amorphous SiO2 with 4.1 OH per nm², etch step (*O)SiF3 + HBr(g) → *OH + SiBrF3(g) (HBr breaking the last Si-O back bond; once the site has reacted with 2 HF), at the Si that starts bonded to F at 1.56, F at 1.57, F at 1.57 and O at 1.60 Å, whose 1.60 Å bond breaks, 1.45 nm² cell | HSE06-D3(BJ)//r2SCAN+rVV10 with a CCSD(T) cluster correction (remark: not checked against measurements; one patch of a glass that a learned potential made; one site of one small amorphous model; the surface is metastable, as it has a lower form) | adsorption energy before reaction (negative if bound) -0.39 eV | reaction energy (from the separated reactants to the separated products) 0.66 eV | reaction energy (from the separated reactants to the adsorbed products, before desorption) 0.24 eV
Si(100)-(2×1), with one H on each dimer atom, etch step (*Si)2(*SiH)SiH + HF(g) → (*Si)2SiHF + *SiH2 (HF breaking the Si-Si dimer bond), 1.18 nm² cell | HSE06-D3(BJ)//r2SCAN+rVV10 (remark: not checked against measurements) | adsorption energy before reaction (negative if bound) -0.19 eV | reaction energy (from the separated reactants to the product) -1.08 eV